Calculated properties

Compound; Space group; Case; Functional; Remark; Result
Au-Al compound Au5Al; P4/mmm, no. 123; -; DFT (PBEsol); doubtful; free-carrier plasma energy in the c direction 6.254 eV
Sc-Ti compound ScTi; P-6m2, no. 187; 1:1 superlattice; DFT (PBEsol); -; "free-carrier plasma energy in the c direction 3.472 eV; orientationally averaged ρλ figure of merit 10.83 10⁻¹⁶ Ω m²; resistivity–mean free path product in the basal plane 11.43 10⁻¹⁶ Ω m²; ρλ along the c-axis 9.804 10⁻¹⁶ Ω m²; Poisson's ratio (Voigt–Reuss–Hill average) 0.254; longitudinal sound speed in the polycrystalline material 6.110 km s⁻¹"
Ir-Ga compound Ir3Ga; P4/mmm, no. 123; -; r2SCAN meta-GGA; doubtful; free-carrier plasma energy in the c direction 5.221 eV
zirconium niobium selenide ZrNbSe4; I-4m2, no. 119; -1.5% strain applied along the [001] axis; DFT (PBEsol); doubtful; free-carrier plasma energy in the c direction 2.529 eV
vanadium aluminum carbide V2AlC; R-3m, no. 166; -; r2SCAN meta-GGA; doubtful; free-carrier plasma energy in the c direction 3.870 eV
AgAuSn; I4mm; -; DFT (PBEsol); -; "free-carrier plasma energy in the c direction 5.445 eV; orientationally averaged ρλ figure of merit 12.11 10⁻¹⁶ Ω m²; resistivity–mean free path product in the basal plane 10.47 10⁻¹⁶ Ω m²; ρλ along the c-axis 17.63 10⁻¹⁶ Ω m²; energy relative to the F-43m phase -11.85 meV atom⁻¹; Poisson's ratio (Voigt–Reuss–Hill average) 0.402"
lanthanum lithium copper silicide La2LiCuSi2; P-6m2, no. 187; -; DFT (PBEsol); doubtful: two programs disagree under PBEsol; "free-carrier plasma energy in the c direction 1.387 eV; ρλ along the c-axis 91.36 10⁻¹⁶ Ω m²"
strontium lithium oxide SrLiO2; P4/mmm, no. 123; constrained to the SrAgO2 lattice; DFT (PBEsol); doubtful; "free-carrier plasma energy in the c direction 1.333 eV; ρλ along the c-axis 38.64 10⁻¹⁶ Ω m²"